{"compound": "Mo", "space_group": "Im-3m", "system": "ordered alloy with Mn on 1 of 16 Mo sites, neutral Mo15Mn cell of symmetry Pm-3m, in tension along [100], other stresses relaxed", "method": "r²SCAN", "true tensile stress (at 13.4% tensile strain) [GPa]": 27.7, "true tensile stress (at 15% tensile strain) [GPa]": 27.4, "true tensile stress (at 17.5% tensile strain) [GPa]": 25.6}